DFT results

| Crystal | Case | Theory | Remark | Thermodynamic energy threshold E_thr at 0 K [eV] |
|---|---|---|---|---|
| gas-phase dissociative ionization e⁻ + GaMeF2 → GaF2⁺ + CH3 + 2 e⁻ | - | B2GP-PLYP-D3(BJ)//ωB97X-D3(BJ) | not checked against measurements | 12.51 |
| gas-phase dissociative electron attachment e⁻ + NHiPr → NiPr + H⁻ | parent molecule: isopropylaminyl radical | r2SCAN-D4//ωB97X-D3(BJ) | not checked against measurements | 2.89 |
| the gas-phase dissociative ionization e⁻ + GaH2I → GaH2⁺ + I + 2 e⁻ | - | CCSD(T)//ωB97X-D3(BJ) | not checked against measurements | 10.25 |
| gas-phase dissociative electron attachment e⁻ + In(OEt) → In + OEt⁻ | - | B2GP-PLYP-D3(BJ)//ωB97X-D3(BJ) | not checked against measurements | 1.87 |